DFT results

With RPBE + harmonic transition-state theory on rescaled r2SCAN geometries and vibrations, we obtain for bromine diffusing interstitially in Ni<sub>3</sub>Si in Pm-3m, no. 221 (at rest Br takes a site of Si and pushes that atom out) (remark: not checked against measurements; the small cell strains the interstitial, raising its energy; the small cell strains the saddle, raising its energy; one saddle of the network is mostly a move of host atoms, with an assumed prefactor; most of the impurity would be trapped at vacancies, so a measured diffusivity would be lower; reaching this path from the most stable site may cost more) a log10 diffusivity (m²/s, T = 100 °C) of -14.9, a log10 diffusivity (m²/s, T = 400 °C) of -11.8, a log10 diffusivity (m²/s, T = 800 °C) of -10.4, an effective activation energy of diffusivity, −k<sub>B</sub> d(ln D)/d(1/T), at 400 °C of 0.51 eV and a log10 D<sub>0</sub> (D<sub>0</sub> in m²/s, T = 400 °C) of -8.0.

Calculations on an O atom (neighbours Zn at 1.91 Å (which has 4 O), Zn at 1.97 Å (4 O), In at 2.15 Å (5 O), In at 2.36 Å (6 O); 2.5 Å from the defect) at an O vacancy with one H 3.5 Å away (charge 0; as H on metal; the missing O was bonded to 1 In, 1 Ga and 2 Zn; the metals nearest to the vacant site are In at 1.7 Å, In at 2.2 Å, In at 2.3 Å, Zn at 2.9 Å and Ga at 3.4 Å) in amorphous In-Ga-Zn oxide (In:Ga:Zn = 4:2:3) with LAK on r2SCAN geometries (remark: not checked against measurements; a learned potential made the glass; this form is never the stable one in HSE06) yield a ¹⁷O isotropic hyperfine coupling constant of -25.0 MHz, a principal ¹⁷O hyperfine coupling constant of smallest magnitude of -17.2 MHz, an intermediate-magnitude ¹⁷O A-tensor principal component of -17.3 MHz and a principal value of A(¹⁷O) with the largest magnitude of -40.7 MHz.

With PBEsol on rescaled r2SCAN geometries, we obtain for a free-standing 1.21 nm thick (010) film of PdSi in Pnma, no. 62 (7 atomic layers) (remark: this method missed its lab check on elements' work functions) a Φ of 4.72 eV.

Calculations on the etch step (*As)2(*AsH)GaBr → the surface without it + GaBr(g) (GaBr leaving; once the site has reacted with 1 HBr) on (110) face of GaAs with no preadsorbed species (1.35 nm² cell) with r2SCAN+rVV10 (remark: not checked against measurements; a spin crossing wasn't calculated; it's only for a move to another site; the saddle may be that of another motion) yield an overall activation energy (maximum energy rise from any state to any later state, desorption included) of 2.91 eV.

Calculations on the Ge–Si bond-breaking reaction in the etching of SiGe by aqueous OH⁻ with N(CH<sub>3</sub>)<sub>4</sub>⁺, modeled by the Ge(OH)<sub>3</sub>-SiH<sub>3</sub> cluster (3 further explicit waters, etchant at 1 mol/L, its parts already together, associative path) with ωB97M-V/C-PCM//B3LYP-D4 (remark: this method missed its lab check; ωB97M-V's barriers for Ge and SiGe are far above those from measured etch rates) yield a ΔG‡(25 °C, largest rise from reactants or any earlier minimum) of 80.9 kJ mol⁻¹ and a per-bond log10 TST rate (rate in s⁻¹) for 1 M preassociated etchant at T = 25 °C of -1.4.

Calculations on ZrO<sub>2</sub> in space group Pca2₁ (No. 29) (clamped to the polar phase's (101) plane at +3% biaxial strain, in its own lowest orientation) with DFT (LDA) (remark: not checked against measurements) yield a short lattice constant of the pseudocubic cell of 5.044 angstrom, a second-longest pseudocubic lattice parameter of 5.167 angstrom and a longest edge of the pseudocubic cell of 5.227 angstrom.

With LAK on r2SCAN geometries, we obtain for an O atom (bonded to 4 Ga; 3.08 Å from the defect) at an O vacancy holding one H (charge -1; as H on metal; the missing O was bonded to 3 Ga; nearest metals Ga at 1.6 Å, Ga at 1.7 Å, Ga at 2.1 Å, Ga at 3.2 Å and Ga at 3.6 Å) in amorphous Ga-Zn-O with Ga:Zn = 5:1 (remark: such values missed their lab check; a learned potential made the glass; metals trap two of the electrons; the sign means little, as η is near 1) a nuclear quadrupole coupling constant C_Q of ¹⁷O of -2.03 MHz.

With r2SCAN+rVV10, we obtain for the band of the bend of OH bonded to two Al (mixed with the Si-O stretch of O bonded to two Al and Si; the higher in wavenumber of 2 such; 7 modes per cell) at the reacting site before the step O-SiMe3* + ZnEt2 → O-ZnEt* + SiMe3Et (earlier: SiMe3(NMe2) binds at O-H and loses NMe2 as HNMe2) on surface-hydroxylated α-Al<sub>2</sub>O<sub>3</sub>(0001) with bridge-bonded OH at an areal density of 15.3 nm⁻² (1.4 nm² cell) (remark: such values missed their lab check in r2SCAN+rVV10) a harmonic wavenumber of the lowest mode in the band of 895 1/cm, a highest harmonic normal-mode frequency within the band of 965 1/cm, a harmonic vibrational frequency for an electric field normal to the surface of 944 1/cm and a harmonic vibrational frequency (E ∥ surface) of 919 1/cm.

Calculations on an ordered monolayer of the carboxylic acid C8H8O2 (R-COOH → RCOO* + ½ H2, R = benzyl) on bare Co(0001) with rev-vdW-DF2 (remark: not checked against measurements; a small difference, which magnifies errors) yield a differential reaction energy per molecule from 3.17 to 3.81 molecules/nm² (negative = favorable) of -1.8 eV and a differential reaction energy per molecule from 3.81 to 4.76 molecules/nm² (negative = favorable) of -1.0 eV.

With PBE0-D3(BJ)/SMD//B3LYP-D4 with 12 explicit outer waters, we obtain for the deprotonation of [Sn(C<sub>6</sub>H<sub>6</sub>O<sub>7</sub>)(OH)<sub>2</sub>(H<sub>2</sub>O)<sub>2</sub>] in water to give [Sn(C<sub>6</sub>H<sub>5</sub>O<sub>7</sub>)(OH)<sub>2</sub>(H<sub>2</sub>O)]⁻, H<sub>2</sub>O and H⁺ (ligand, in any protonation state: citrate) (remark: the same calculation in ωB97M-V/SMD missed its lab check; the method's mean absolute error on like measurements is 2.2 log units) an acidity constant pK_a at 25 °C of -1.3.

With DFT (PBEsol), we obtain for a single Al adatom on Pt(111) under 1.5% of biaxial tension a distance to the closest Pt atom at the energetically most favorable site of 2.39 angstrom, a perpendicular height over the clean surface's highest atom, in the most favorable site of 1.69 angstrom, a q<sub>Bader</sub> at the most stable adsorption site of 1.49 e, an adatom spin moment magnitude (Hirshfeld) at the preferred adsorption site of 0.00 μ_B and a ΔE(hcp − fcc) of -0.087 eV.

Calculations on an O atom (bonded to 1 Ga and 2 Zn; 3.19 Å from the defect) at an O vacancy (charge 0; the missing O was bonded to 2 In and 2 Zn; nearest metals In at 1.5 Å, Zn at 1.8 Å, Zn at 2.2 Å, Ga at 3.0 Å and In at 3.1 Å) in amorphous mixed oxide of indium, gallium and zinc in the atomic proportions 1:1:4 with DFT (r2SCAN) (remark: not checked against measurements; a learned potential made the glass; with the core hole its sign may differ) yield an initial-state O 1s binding energy relative to the average for oxygen in the defect-free film of -0.16 eV and a change in the atom's initial-state O 1s binding energy on introducing the defect of 0.07 eV.

Calculations on the reaction Ru(dmbd)(CO)3* → Ru(CH3C(CH)C(CH2)CH3)(CO)3* + H* on Ru(0001) precovered with 10.1 H per nm² (1.59 nm² cell, dmbd: 2,3-dimethylbutadiene) with harmonic transition-state theory on rev-vdW-DF2 (remark: this method missed its lab check on clean surfaces' barriers; a ligand is bound by another atom than usual; the search may have missed a lower arrangement of the layer; may be too fast, as any rise to the separated fragments isn't counted) yield a log10(k<sub>1</sub>/s⁻¹), forward step, T = 200 °C of 7.8, a log10(k<sub>1</sub>/s⁻¹), forward step, T = 300 °C of 8.8 and a log10(k<sub>1</sub>/s⁻¹), forward step, T = 400 °C of 9.5.

With LAK on r2SCAN geometries, we obtain for an O atom (bonded to 2 In and 1 Zn at 1.90 to 2.12 Å) in amorphous In-Zn-O with In:Zn = 1:3 (defect-free, quenched sample 5) (remark: such values missed their lab check; a learned potential made the glass) a nuclear quadrupole coupling constant C_Q of ¹⁷O of -2.93 MHz.

With r2SCAN+rVV10, we obtain for the etch step *Re + *O → ReO(g) (the Re is an adatom, and takes O from the terrace) on Re(0001) + 1.0 O nm⁻² (terrace) (1.05 nm² cell) (remark: not checked against measurements; the open-shell product is less sure) an overall energy barrier, desorption included (largest energy rise from any state to any later state) of 7.31 eV.

With optB88-vdW//rev-vdW-DF2, we obtain for the reaction SiH<sub>2</sub>I<sub>2</sub>* → SiH<sub>2</sub>I* + I* on Si-terminated NbSi<sub>2</sub>(10-12) precovered with 3.9 N(CH<sub>3</sub>)<sub>2</sub> per nm² (1.53 nm² cell) (remark: the same calculation in rev-vdW-DF2 missed its lab check on clean surfaces' barriers; the layer rearranges into a higher form than its reference, and a lower one may exist; only an estimate, as no saddle converged) a reverse activation barrier from the separately adsorbed products of 1.61 eV.

With PBEsol on r2SCAN+rVV10 geometries, we obtain for Al_Zr–V_O pair at the 180° (010) DW in polar o-phase ZrO<sub>2</sub> (Pca2_1) (with the tetragonal pattern reversed and the polar layers in register, which is locally Pbca, charge +1, defect at (0, 0, 0) and (-0.25, -0.25, -0.25) of the non-polar parent's cell, 3-fold O site, one defect per 54 Å² of wall, wall moving with oxygen crossing the cation plane) (remark: not checked against measurements) a total barrier to moving the same area of domain wall with no defect present of 0.650 eV.

Calculations on the reaction Ga-O + H2O → Ga-OH + H-O of one molecule with one Ga-O bond in InGaZnO<sub>4</sub> (amorphous) (at one 1.84 Å bond picked as typical, with the attacked Ga bonded to 4 O, and the leaving O to 2 Ga and 1 Zn at angles of 115° and 122° to the bond) with transition-state theory on r2SCAN+rVV10 (remark: not checked against measurements; a learned potential made the glass; other bonds change too; may be several orders of magnitude too high; the search is unsure in glasses with a metal; the attacked bond doesn't fully break; a higher saddle may lie on the way; no tunnelling or back reaction) yield a log10 per-bond rate (s⁻¹, equilibrated with 1 bar of gas, 25 °C) of -20.6.

Calculations on the gas-phase oxidative addition RhCp + Cl2 → RhCpCl2 with ωB97X-D3(BJ) yield an interatomic distance across the former Cl–Cl bond in the product of 3.26 angstrom, a product Mayer bond order (MBO) for the broken Cl–Cl bond of 0.02, a length of the newly formed Rh–Cl bond in the product of 2.26 angstrom, a MBO of the newly formed Rh–Cl bond in the product of 0.88 and a Rh Hirshfeld charge (product) of 0.40 e.

With HSE06 on r2SCAN geometries, we obtain for a Zn atom (bonded to 4 O; 3.20 Å from the defect) at an O vacancy (charge +2; the missing O was bonded to 1 In, 1 Ga and 1 Zn; nearest metals In at 2.2 Å, Ga at 2.3 Å, Zn at 2.4 Å, Zn at 3.2 Å and Zn at 3.3 Å) in amorphous mixed oxide of indium, gallium and zinc in the atomic proportions 1:1:2 (remark: such values missed their lab check; a learned potential made the glass; the sign means little, as η is near 1) a ⁶⁷Zn quadrupole coupling C_Q (eQV_zz/h) of -33.0 MHz.

Calculations on an oxygen interstitial adjacent to titanium replacing hafnium (O<sub>i</sub>–Ti<sub>Hf</sub>) in m-HfO<sub>2</sub> (charge -1, spin 1/2, about C1 symmetry, nucleus: Hf with 8 O at 2.06 to 2.31 Å, 2.18 Å from the atom with the most spin) with PBEsol on HSE06 geometries (remark: this charge is never the stable one) yield a Voronoi spin population of the atom of -0.009 electrons.

With hybrid DFT (HSE06), we obtain for nitrogen replacing oxygen (NO) in zircon-type HfSiO<sub>4</sub> (remark: an unsure finite-size correction; the carriers may be the host's own; a charge may not be stable; the host's gap may be too narrow; not checked against measurements) a trap level E<sub>t</sub> − E<sub>v</sub> (5+/4+) of 0.34 eV and a trap depth E<sub>c</sub> − E<sub>t</sub> (5+/4+) of 6.90 eV.

Calculations on AlSb:C (F-43m, [C] = 1.1×10²¹ cm⁻³, 6.25% of the Sb sublattice) (periodic array of neutral dopants, at the undoped r2SCAN+rVV10 lattice, no spin-orbit coupling) with TASK on r2SCAN geometries (remark: not checked against measurements) yield a valence-band shift ΔE<sub>v</sub> relative to the undoped crystal, aligned at the host cores of 0.114 eV, a fraction of spectral weight preserved at the valence band edge of 91 %, a proportion of the VBM wavefunction residing on C of 1.6 %, a CBM shift upon doping, with host-core alignment of -0.053 eV, an unfolded spectral weight of the conduction band minimum of 81 % and a fraction of the conduction band edge state on carbon of 2.7 %.

Calculations on the hydrogen-containing Σ = 3 (112)[1-10] symmetrical tilt boundary in face-centred cubic Ir (interstitial, 1.38 solute atoms per nm²) with DFT (r2SCAN) yield a shortest H–Ir interatomic distance of 1.76 angstrom, a Bader-analysis charge state of the hydrogen solute (negative = electrons gained) of -0.09 e and a grain boundary expansion relative to the clean boundary, measured along the boundary normal of 0.03 angstrom.

With RPBE//rev-vdW-DF2, we obtain for Ru(tmm)(CO)3 adsorbed on Al/Ru-terminated RuAl(110) (tmm: trimethylenemethane) (remark: the same calculation in rev-vdW-DF2 missed its lab check; a pose with a barely broken bond is lower; some starts fell apart, so it may be short-lived) an adsorption energy E<sub>ads</sub> (negative = bound) of -0.92 eV and a formation energy (reference phases: Ru(s), CH<sub>4</sub>(g), H<sub>2</sub>O(g), H<sub>2</sub>(g)) of 9.88 eV.

With TASK, we obtain for an O vacancy near the interface of amorphous Al2O3 on β-Ga2O3(-201) (1.1 Å into the β-Ga2O3 from interface 1, at a site bonded to 3 Ga) (remark: one site in one model; shallow levels aren't counted) a favored defect charge state with the Fermi level at E<sub>V</sub> of β-Ga<sub>2</sub>O<sub>3</sub> of 2 e and an equilibrium charge state for E<sub>F</sub> at E<sub>C</sub> of β-Ga<sub>2</sub>O<sub>3</sub> of 0.00 e.

With rev-vdW-DF2, we obtain for the reaction 12 ScSi(s) + Sc(Me-amd)3(g) → 7 ScH2(s) + 6 ScN(s) + 12 SiC(s) + 13/2 H2(g) (Me-amd: N,N'-dimethylacetamidinate) (remark: this method missed its lab check, putting depositions too far uphill) an electronic energy of reaction of -19.26 eV, a free energy change of the reaction at 200 °C, 1 bar of each gas of -23.01 eV, a free energy change of the reaction at 300 °C, 1 bar of each gas of -23.17 eV and a free energy change of the reaction at 400 °C, 1 bar of each gas of -23.35 eV.

With r2SCAN with semicore states, we obtain for an O atom (bonded to 2 In and 1 Ga at 1.87 to 2.15 Å) in amorphous In-Ga-O with In:Ga = 2:1 (defect-free, quenched sample 3) (remark: such values missed their lab check; a learned potential made the glass) a nuclear quadrupole coupling constant C_Q of ¹⁷O of 4.77 MHz.

Calculations on a vacant carbon site adjacent to magnesium replacing silicon (VC–MgSi) in 4H-SiC (in its lowest form at each charge) with hybrid DFT (HSE06) (remark: not checked against measurements) yield an algebraically smallest eigenvalue of P<sub>ij</sub>, the elastic dipole tensor, in the +1 charge state with E<sub>F</sub> at the valence-band edge (positive if the crystal expands) of 2.0 eV, a P<sub>2</sub> (principal elastic dipole components ordered P<sub>1</sub> ≤ P<sub>2</sub> ≤ P<sub>3</sub>, positive = expansive), q = +1, E<sub>F</sub> = E<sub>VBM</sub> of 6.6 eV and a P<sub>1</sub> in the +1 charge state for E<sub>F</sub> = E<sub>v</sub> (elastic dipole principal values ordered P<sub>1</sub> ≥ P<sub>2</sub> ≥ P<sub>3</sub>, positive for dilatation of the crystal) of 9.4 eV.

With hybrid DFT (HSE06), we obtain for Ni adsorbed on free-standing single-layer 2H-MoS<sub>2</sub> with 2% biaxial compressive strain (remark: such sites, shapes and spins missed their lab check) a net magnetic moment from spin at q = +1 of 1 μ_B, a d<sub>min</sub>(Ni–S) in charge state +1 of 2.23 angstrom, a height of the Ni atom above the outermost atomic plane (q = +1) of 1.28 angstrom, a Bader charge of Ni for the defect in charge state +1 of 0.65 e, a net magnetic moment from spin at q = 0 of 0.0 μ_B and a d<sub>min</sub>(Ni–S) in charge state 0 of 2.09 angstrom.

Calculations on oxygen at an interstitial site adjacent to fluorine at an interstitial site (O<sub>i</sub>–F<sub>i</sub>) in α-Ge (at the measured lattice, charge -1, Cs symmetry) with DFT (PBEsol) (remark: the cell may be too small) yield an average O–Ge bond length (2 bonds of the defect O, 64-site supercell, single k-point) of 1.790 angstrom and a shortest defect bond length d_F-Ge from a single-k-point calculation in the 64-site supercell of 2.257 angstrom.

Calculations on an O atom (bonded to 1 In and 3 Zn; 3.82 Å from the defect) at an O vacancy (charge +2; the missing O was bonded to 2 In and 2 Zn; nearest metals Zn at 2.2 Å, Zn at 2.7 Å, In at 2.8 Å, In at 3.0 Å and Zn at 3.1 Å) in amorphous In-Zn-O with In:Zn = 1:2 with HSE06 on r2SCAN geometries (remark: such values missed their lab check; a learned potential made the glass) yield a nuclear quadrupole coupling constant C_Q of ¹⁷O of -1.35 MHz.